According to r²SCAN, (100) cleavage of boron phosphide in F4̄3m (cut between atomic planes 1.13 Å apart, with P outermost on one side and B on the other) has a density of broken bonds of 19.5 per nm² and a longitudinal elastic stiffness along the plane's normal of 362 GPa.
According to ωB97M-V//r2SCAN+rVV10, the reaction Zr(hfac)4* → Zr vacancy + Zr(hfac)4(g) at a top Zr atom (originally bonded to 6 F) on amorphous ZrF4 (1.39 nm² cell) (remark: not checked against measurements; a state may be metastable; crowded by its periodic images; one site of one small amorphous model) has a desorption energy of the etch product of 1.68 eV.
At the ωB97M-V/SMD//B3LYP-D4 level, the first transition state in the aqueous oxidation of the Si-Si bond of Si(OH)₃-SiH₂F (a cluster model of silicon) by HO₂⁻ (3 further explicit waters, etchant at 1 mol/L, multistep oxidation; at this point: Si-O forms and H transfer) shows a Si-Si Wiberg bond order (bond to the leaving group) of 0.85, an intrinsic atomic orbital charge on the central Si of 1.51 e and an intrinsic atomic orbital charge on the leaving Si of 0.75 e.
At the RPBE//r2SCAN+rVV10 level, the etch step *Ta + *OH + HI(g) → *Ta-I + H2O(g) (HI turning OH into H2O) on amorphous Ta2O5 with 4.7 OH per nm² (at a site with one Ta that starts bonded to O at 1.86, O at 1.90, O at 1.93, O at 1.97, O at 2.16 and O at 2.17 Å, 1.27 nm² cell) (remark: not checked against measurements; a higher saddle may lie on the way; one patch of a glass that a learned potential made; the saddle covers only a later part of the step; the surface is metastable, as it has a lower form) shows an activation barrier (from the start of the path) of 0.36 eV and a transition-state energy (relative to the separated reactants) of 0.09 eV.
At the r2SCAN+rVV10 level, Al_Zr–V_O complex at the 180° (010) domain wall in orthorhombic Pca2_1 ZrO₂ (with the tetragonal pattern reversed and the polar layers in register, which is locally Pbca, charge +1, defect at (0, 0, 0) and (-0.25, -0.25, -0.25) of the non-polar parent's cell, 3-fold O site, one defect per 54 Å² of wall) (remark: the defect changes its form as the wall passes) shows a shortest bond of Al (at its best place at the wall) of 1.83 Å, a Bader charge of Al (at its best place at the wall) of 2.59 e, a shortest bond of Al (in its preferred domain) of 1.83 Å and a Bader charge of Al (in its preferred domain) of 2.59 e.
At the rev-vdW-DF2 level, W_6/α-MoO₃(010) (clean surface) (unreacted with the surface) (remark: the same calculation in r2SCAN+rVV10 missed its lab check; may include a change of the surface itself; an atom lies within the surface; rests on an intact structure that is metastable against reacting with the surface; the flat form may be barely stable, or a saddle; the flat form isn't level) shows an energy of the heaped or upright form less the flat-lying form of -1.15 eV.
At the r²SCAN level, the Sc_Al–S_N complex in aluminum nitride (charge +1, atom: Sc with 4 N at 2.02 to 2.38 Å and 1 S at 2.42 Å, part of the defect) shows a Bader charge of Sc (ground state) of 1.81 e.
At the LDA level, rutile TiO₂ codoped with 1 Er_Ti and 1 F_O per 16 f.u. (lowest arrangement found, stress-free, space group Cm, the ideal rutile cell's axes a ≤ b) (remark: not checked against measurements; the rutile cell can't hold a distortion that may lower it) shows a lattice constant a of 4.575 Å, a lattice constant b of 4.575 Å, a lattice constant c of 2.953 Å, a volume per formula unit of 30.90 Å³ and a largest deviation of a cell angle from 90° of 0.1 degrees.
According to rev-vdW-DF2, an ordered monolayer of the carboxylic acid C5H10O2 (R-COOH → RCOO* + ½ H2, R = butyl) on pristine (0001) facet of Ti (4.49 molecules per nm², 1 per cell) (remark: not checked against measurements; r2SCAN+rVV10's magnetism here may be an artefact; a carboxylate has bent over, and binds through its carbon too; without spin, though the layer may be magnetic) has a reaction energy per molecule (from the uncoated surface and the gas, negative if favourable) of -5.15 eV and a reaction energy per area (from the uncoated surface and the gas, negative if favourable) of -23.1 eV/nm².
According to LDA on r2SCAN+rVV10 geometries, (0001)-oriented wurtzite Al₀.₆₇Sc₀.₃₃N between short-circuited titanium-terminated TiN(111) electrodes (8 cation planes thick, ordered alloy with zigzag chains of the rarer cation, rock-salt TiN strained to fit the film, single domain, with Al in place of the metal of the electrode's first plane at its top interface, polarized toward the top interface) (remark: not checked against measurements; the electrode is strained by up to 5.6%) has a shift of the top interface's electron barrier from the unmodified interface's of -0.18 eV.
At the r2SCAN on HSE06 geometries level, the V_Ga–Sn_Ga complex in gallium nitride (charge 0, spin 1, about Cs symmetry, nucleus: Ga with 4 N at 1.92 to 1.95 Å, 1.93 Å from the atom with the most spin, mean of 2 alike) (remark: the isotropic part lacks core polarization; in a test radical the isotropic part was over 25% off the all-electron value) shows an isotropic ⁶⁹Ga hyperfine coupling a of -51.0 MHz and an axial ⁶⁹Ga hyperfine coupling b (A∥ = a + 2b) of 1.59 MHz.
According to PBEsol on HSE06 geometries, interstitial Co in zinc-blende SiGe in F-43m (an ordered alloy, charge +1, spin 1, about Td symmetry, nucleus: Ge with 4 Si at 2.40 Å, 4.86 Å from the atom with the most spin, mean of 4 alike) (remark: the isotropic part lacks core polarization) has an isotropic ⁷³Ge hyperfine coupling a of 1.62 MHz and an axial ⁷³Ge hyperfine coupling b (A∥ = a + 2b) of 0.03 MHz.
At the r2SCAN+rVV10 level, initially bare Au(111), after adsorbing 27.5 F per nm² (0.87 nm² cell) (remark: a rebuilt layer, which a real surface needn't reach) shows a mean Bader charge before the modification (lifted surface Au bonded to 4 F of the added atoms) of -0.03 e and a mean Bader charge after the modification (lifted surface Au bonded to 4 F of the added atoms) of 1.54 e.
According to r²SCAN, Si_N in tantalum nitride in P6̄2m (rich limits set by the pure elements or spontaneous vacancies, ignoring other compounds) (remark: not checked against measurements; may not be converged with the cell's size) has a solution energy (Ta-rich, Si from bulk Si) of 3.89 eV and a solution energy (N-rich, Si from bulk Si) of 6.59 eV.
According to HSE, N_S in 2H-molybdenum disulfide in P6₃/mmc (net spin 1 μB at charge 0 and 0 μB at charge -1) has a mass-weighted displacement ΔQ between the charge states (0/-1) of 0.51 amu^½ Å and a largest displacement of an atom between the charge states (0/-1) of 0.04 Å.
At the binary-encounter-Bethe (BEB) theory on Hartree-Fock orbitals with an ωB97M-V threshold level, gaseous TeCl(SH) (name: chloro(sulfanyl)tellurium) (remark: this method missed its lab check) shows a peak total electron-impact ionization cross section of 12.0 Å².
At the r2SCAN molecular dynamics level, one impact of a neutral 5 eV Cl atom on amorphous SiO2 with 1.4 free OH per nm² (incident along the normal, aimed at a point 0.1 Å from the highest Si atom, on a line that passes 1.28 Å from O at the top and 1.96 Å from H 0.1 Å above the top, slab at 0 K, depths below the host's highest atom, negative above it) (remark: one trajectory, not a mean; a learned potential made the glass) shows a depth of the projectile (at 118.3 fs) of -1.13 Å, a depth of the projectile (at 158.6 fs) of -0.78 Å, a depth of the projectile (at 239.6 fs) of -1.54 Å, a depth of the projectile (at 280.1 fs) of -1.99 Å, a depth of the projectile (at 320.6 fs) of -2.43 Å and a depth of the projectile (at 401.6 fs) of -3.14 Å.
According to GGA-PBEsol, rock-salt Zn₀.₆₇Mg₀.₃₃O doped with 16.7 at.% Ca (cation basis) (stress-free, one quasi-random Zn24Mg16Ca8O48 cell) (remark: the same calculation in r2SCAN+rVV10 missed its lab check) has an energy relative to the wurtzite phase of 6.5 meV per formula unit.
At the DD-PBE0 on HSE06 geometries level, the C_O–C_O complex in alpha-alumina in R3̄c (charge +1, spin 1/2, about C1 symmetry, nucleus: Al with 5 O at 1.84 to 2.02 Å and 1 C at 2.10 Å, 3.0 Å from the atom with the most spin) shows a quadrupole coupling eQVzz/h of ²⁷Al of -3.37 MHz and a net spin on the atom (in its Voronoi cell) of 0.068 electrons.
At the r2SCAN+rVV10 level, initially clean Ag(111) after adsorption of 20.8 H atoms per nm² (0.86 nm² cell) (remark: a rebuilt layer, which a real surface needn't reach) shows a mean Bader charge before the modification (surface Ag bonded to 3 H of the added atoms) of 0.00 e, a mean Bader charge after the modification (surface Ag bonded to 3 H of the added atoms) of 0.21 e, a mean length of the intact back bonds to Ag before the modification (surface Ag bonded to 3 H of the added atoms) of 2.881 Å and a mean length of the intact back bonds to Ag after the modification (surface Ag bonded to 3 H of the added atoms) of 2.936 Å.
At the rev-vdW-DF2 + harmonic transition-state theory level, outward P diffusion at Ti₅Si₃(0001) (Si/Ti termination) (2.1 P atoms/nm², from its most stable site 2.15 to 4.3 Å deep to that up to 2.15 Å deep) (remark: not checked against measurements) shows a log10 of the rate constant in s⁻¹ (200 °C) of -23.6, a log10 of the rate constant in s⁻¹ (300 °C) of -17.2 and a log10 of the rate constant in s⁻¹ (400 °C) of -12.7.
At the r²SCAN level, Sn migration by the vacancy mechanism in Ti3SiC2 in P63/mmc (on Si's site, paired with a vacancy of Si) (remark: not checked against measurements; activation energies built on it missed their lab check) shows a migration barrier (within the (001) plane) of 0.80 eV and a top of the highest hop in which the guest moves (above the lowest guest-vacancy pair) of 0.80 eV.
At the r²SCAN level, AlSb (space group F-43m) doped with 5.4×10²⁰ cm⁻³ Zn occupying 3.12% of the Al sublattice (periodic array of neutral dopants, at the undoped r2SCAN+rVV10 lattice, no spin-orbit coupling) (remark: not checked against measurements) shows a number of free holes per dopant of 1.
According to rev-vdW-DF2, Si₃H₈_ads + Cl_ads → SiH₃SiH₂SiH₂_ads + HCl_ads on mixed Ni/Si-terminated NiSi(111) pre-covered with 6.9 Cl per nm² (1.16 nm² cell) (remark: not checked against measurements; an adsorbed state may be short-lived; the layer rearranges into a higher form than its reference, and a lower one may exist) has a reaction energy (each species adsorbed separately) of 0.27 eV.